Simulation summary

According to r2SCAN, monoclinic Cd4PbS3Te2 in Cm, monoclinic (same cell size and shape as Cd4HgS3Te2) has a conduction-band effective mass of 0.38 m₀.